Computed values

Mo3Se4 (space group R-3), (2-1-13) surface | r²SCAN | E$_{vac}$ − E$_F$: 5.37 eV
Ga$_8$Sb$_7$N (space group F$\bar{4}$3m) | r²SCAN | minimum site-exchange energy of two unlike atoms: 0.70 eV
Ni4FeS4 (space group I-42m), (110) surface | r²SCAN | surface energy σ: 0.66 J m-2
Nb$_3$Te (space group P4/nmm) | r²SCAN | crystallographic density D$_x$: 7.95 g/cm³ | energy above the convex hull of competing phases: 15 meV per atom | atomization energy per atom: 5.64 eV/atom | D(E$_F$): 0.75 per eV per atom
Be$_2$GeSiN$_4$ (space group I$\bar{4}$), substitutional lithium on the beryllium site | r2SCAN, against HSE06's band edges | distance of the deepest charge transition level from the closer band edge: 1.02 eV | E$_A$ − E$_V$ of the dopant: 1.02 eV
Ti4SiN2 (space group Cmcm), (130) surface | BEEF-vdW, on RPBE's structures | ΔE$_{ads}$ of H* (DFT, BEEF-vdW): -1.14 eV
PbSb2O6-type calcium metaantimonate | HSE06 | heat of formation: -1.91 eV/atom
Pb3V2O8 (space group P21/c), (100) surface | r²SCAN | surface energy σ: 0.25 J m-2
MnCo (space group Pm-3m), (110) surface, slab: large | learned potential, on a structure that it relaxed and DFT didn't | sulfur adsorption energy predicted by a machine-learning interatomic potential on a structure optimised by the potential rather than by DFT: -2.55 eV
Mo$_4$N$_3$ (space group Imm2), (110) face | GGA-PBEsol | E$_{vac}$ − E$_F$: 4.63 eV
CuCd2InS4 (space group Pmn21) | r²SCAN | mean atomic volume: 23.2 Å^3/atom
Sc$_3$Rh$_4$Cu (space group P4/mmm) | r²SCAN | modulus of rigidity (G): 60 GPa | elastic modulus: 161 GPa
CaAgO2 (space group C2/m) | HSEsol | heat of formation: -1.57 eV/atom
Sr$_2$Y$_2$Hf$_2$O$_9$ (space group P$\bar{3}$c1) | HSE06 | calculated smallest valence-to-conduction band separation at the same k-point: 5.60 eV | calculated SOC-corrected band gap: 5.52 eV | crystallographic density D$_x$: 6.57 g/cm³ | energy above the convex hull of competing phases: 165 meV per atom
ErCoSi (space group Pnma), (101) face | r²SCAN (remark: on (101), N next to Er, H to Co and Er) | DFT-r2SCAN reaction barrier for NH$_3$ dissociation from the adsorbed molecular precursor: 0.50 eV | r2SCAN transition-state energy for NH$_3$ dissociation: -0.514 eV
Ag$_6$SiO$_4$(SO$_4$) (space group I4$_1$/amd) | HSE06 | calculated smallest valence-to-conduction band separation at the same k-point: 0.91 eV | calculated SOC-corrected band gap: 0.90 eV
YMg16In7P8N32 (space group Cm) | r2SCANh | calculated band-gap energy: 3.22 eV
Sc$_2$CuSb$_4$ (space group P$\bar{4}$m2), (110) face | r²SCAN | surface energy σ: 0.66 J m-2
Hf2Rh3In2 (space group R-3m) | r²SCAN | heat of formation: -0.81 eV/atom
LuScRu$_2$ (space group Fm$\bar{3}$m) | GGA-PBEsol | net magnetic moment μ: 0.00 μB/atom
Zn3BeTe4 (space group P-43m), (100) surface | r²SCAN (remark: on (100), next to Te and Zn) | r2SCAN activation energy for H$_2$ dissociation from the gas phase: 1.123 eV | r2SCAN energy of H$_2$ fragments coadsorbed on neighboring sites: 0.80 eV | r2SCAN transition-state energy for H$_2$ dissociation: 1.12 eV
magnesium metasilicate post-perovskite | G0W0@r2SCAN | calculated G₀W₀ gap: 8.62 eV [measured: MgSiO3 (enstatite, Pbca): band gap 8.8 eV (300 K, normal-incidence specular reflectance)]
Ti2AlC MAX phase (space group P63/mmc) | HSE06 | calculated band-gap energy: 0.00 eV [measured: band gap 0 eV (MAX phase, a metal, no gap)]
lithium nickel silicate (Li$_2$NiSiO$_4$) (space group Pmn2$_1$), (010) face | r²SCAN | IP: 4.94 eV
HfZr$_2$ (space group Cmcm) | r²SCAN | modulus of rigidity (G): 48 GPa | elastic modulus: 124 GPa
Na3UTe4 (space group P2/c) | r²SCAN | largest atomic magnetic moment: 1.73 Bohr magnetons | net magnetization: 0.00 T | energy gain of the FM state over the most stable alternative spin configuration: -33 meV per magnetic atom
LaNd$_2$Co (space group Pnma), (011) face | r²SCAN | E$_{vac}$ − E$_F$: 2.60 eV
Sc2Ti2O7 (space group C2/m), neutral O vacancy, O-rich | r2SCANh | defect formation energy: 6.03 eV
ZrMoO$_4$ (space group I4$_1$/amd), (101) face | r2SCAN+rVV10 | surface energy σ: 1.57 J m-2
HfVAs (space group Pnma) | r²SCAN | modulus of rigidity (G): 98 GPa | elastic modulus: 238 GPa
MoSi2-type Zr$_2$Pd (space group I4/mmm), (110) face, slab: large | RPBE | ΔE_O (RPBE): -2.80 eV | RPBE E$_{ad}$(CO): -3.09 eV | E$_{ads}$(O) − E$_{ads}$(CO) (RPBE): 0.296 eV
Cd2Zn2TeSe3 (space group C2), Au on Cd's site | r2SCAN+rVV10, against HSE06's band edges | acceptor ionization energy ΔE$_A$ from the valence band edge: 0.84 eV | distance of the deepest charge transition level from the closer band edge: 0.84 eV | defect emission peak energy: 0.76 eV | classical capture barrier: 0.82 eV